Computed values

Q: What does r²SCAN give for Ti2VC3 (space group Immm)?
A: The phonon-limited resistivity at 300 K along the most conductive direction (r2SCAN, with any spin-orbit correction) is 24.25 μΩ-cm.